DFT results

Y3CuAl5(10-10) surface in P-62m, No. 189, 18.1 Å film / GGA-PBEsol / work function: 3.36 eV
Ag2BiSbSe4(110) surface in Imma, No. 74, 14.3 Å film / SG4 / theoretical bandgap: 0.22 eV
NaMg2AlSeS3 in Cm, No. 8 / MACE-MPA-0 (machine-learned potential) / heat of formation: -1.26 eV/atom
PbCdOCl2(001) surface in P21/c, No. 14, 8.9 Å film / HSEsol / theoretical minimum vertical band gap: 3.629 eV